| crystal | space group | functional | remark | result |
|---|---|---|---|---|
| Ag4K3F12 | Im-3, #204 | DFT (r2SCAN) | - | plasma energy ħω_p 3.54 eV; root mean square (RMS) electron velocity on the Fermi surface 5.28 ×10⁵ m/s; ρ·λ 21.2 ×10⁻¹⁶ Ω m² |
| Mn8Nb3Hf | Cm, #8 | DFT (r2SCAN) | - | plasma energy ħω_p 1.62 eV; root mean square (RMS) electron velocity on the Fermi surface 1.39 ×10⁵ m/s; ρ·λ 28.3 ×10⁻¹⁶ Ω m²; lowest Drude plasma frequency 1.12 eV; ωp,max 1.88 eV; product of bulk resistivity and mean free path (ρ0λ) along the optimal axis 21.3 ×10⁻¹⁶ Ω m² |
| Ir3NiSb8 | P2/m, #10 | DFT (r2SCAN) | - | Ni–Sb nearest-neighbor distance 2.56 angstrom; Ir–Sb nearest-neighbor distance 2.62 angstrom |
| Am2Cs5S4ICl8 | Immm, #71 | r²SCAN+rVV10 | - | electron band mass 49.00 mₑ |
| Bi2In2Ba2Sb | C2/m, #12 | r²SCAN+rVV10 | - | optical reflectivity R at 450 nm 47 %; optical reflectivity R at 550 nm 47 %; optical reflectivity R at 633 nm 51 %; optical reflectivity R at 650 nm 51 % |
| CsCmO3 | Pm-3m, #221 | DFT (r2SCAN) | - | Vzz at the Cs nucleus 0.00 ×10²¹ V/m²; Vzz(Cm) 0.00 ×10²¹ V/m²; Vzz at the O nucleus 7.65 ×10²¹ V/m²; quadrupole asymmetry parameter for oxygen 0.00; O quadrupolar coupling constant CQ (absolute value) 4.73 MHz; highest NQR transition frequency for O 1.42 MHz |
| Zn3Pt2MgSi2 | P3m1, #156 | DFT (r2SCAN) | - | average interband dielectric loss factor ε″ over the 800–2500 nm band 17 |
| Ga4Pd4La3 | Immm, #71 | DFT (r2SCAN) | - | Pd–Ga nearest-neighbor distance 2.62 angstrom; La–Pd nearest-neighbor distance 3.04 angstrom |
| TcLi4H5 | I4/m, #87 | DFT (r2SCAN) | - | atomic volume 8.1 Å^3/atom |
| HfZrCoAs | P21/m | DFT (r2SCAN) | - | number of 5d electrons per hafnium atom in filled states 3.1; mean energy of the filled hafnium 5d states measured from the Fermi level -2.19 eV; number of 4d electrons per zirconium atom in filled states 3.1; mean energy of the filled zirconium 4d states measured from the Fermi level -2.21 eV; number of 3d electrons per cobalt atom in filled states 7.8; mean energy of the filled cobalt 3d states measured from the Fermi level -1.97 eV |
| Ag3In2As3O12 | C2/c, #15 | DFT (r2SCAN) | - | electron DOS effective mass 0.31 mₑ; conduction band effective density of states Nc at 300 K 4.4e+18 per cm³; energy of the next conduction band above the lowest one 2.60 eV; mh 12 mₑ; density of states effective mass of holes 10 mₑ; effective DOS Nv (T = 300 K) 8e+20 per cm³ |
| TiBrCl2 | Amm2, #38 | r²SCAN+U+rVV10 | - | mean Ti spin magnetic moment including the spin polarization it induces 1 μB |
| Ga2CuNi9 | P4/mmm, #123 | DFT (r2SCAN) | metallic, and in good metals electrons carry most of the heat | Pugh's ductility index (B/G) 2.37; longitudinal speed of sound 5.87 km/s; transverse elastic wave velocity vt 3.05 km/s; vm 3.41 km/s; Debye characteristic temperature 457 K; minimum lattice thermal conductivity 1.3 W m-1 K-1 |
| HgRb3Ge2Br9 | P-3m1, #164 | r²SCAN+rVV10 | - | electron DOS effective mass 0.26 mₑ; conduction band effective density of states Nc at 300 K 3.3e+18 per cm³; energy of the next conduction band above the lowest one 2.24 eV; mh 0.36 mₑ; density of states effective mass of holes 1.7 mₑ; effective DOS Nv (T = 300 K) 5.4e+19 per cm³ |
| GdBa2SbO6 | R-3, #148 | DFT (r2SCAN) | - | atomic volume 15.3 Å^3/atom |
| Fe2Cu2Ge4O13 | P21/m, #11 | r²SCAN+U | - | VB1–VB2 splitting in the spin channel of the VBM 0.00 eV |